Calculated properties

Compound, Case, Theory, Remark, Energy of the transition state with respect to the separated reactants [eV], Surface reaction barrier starting from the adsorbed state [eV], "TS energy on the inhibited surface relative to that on the uninhibited surface, each at its best site [eV]"
clean (0001) surface of ruthenium, "reaction Ru(EtCp)2 → C14H17Ru* + H* (by C-H scission; Ru(EtCp)2 = bis(ethylcyclopentadienyl)ruthenium) at a full inhibitor layer of thiophene (bound by thiophene → C4H4S*; 2.5 per nm²), less one molecule per cell,, 1.57 nm² supercell", rev-vdW-DF2//r2SCAN+rVV10, not checked against measurements; an unconfirmed saddle, -0.14, 0.88, 1.70